DFT-r2SCAN predicts that WZn<sub>2</sub>O<sub>4</sub> [#15] has a lattice constant a of 7.925 Å, a lattice constant b of 10.90 Å, a lattice constant c of 4.787 Å, a density of 6.721 g/cm³, a mean distance to the nearest neighbour of 1.872 Å and a β of the conventional cell of 115.2 °.

AM05 predicts that CoRuHfSc [#216] has a volume of 16 Å³/atom.

DFT-r2SCAN predicts that Zn<sub>3</sub>HgSTe<sub>3</sub> [#156] ((10-10) in-plane biaxial strain of +1.6%) has a lowest optical phonon at the zone centre (negative if imaginary) of 23.22 cm⁻¹.

DFT-r2SCAN gives Al<sub>2</sub>Mg<sub>2</sub>CaSe<sub>6</sub> [#1] a volume of 28 Å³/atom.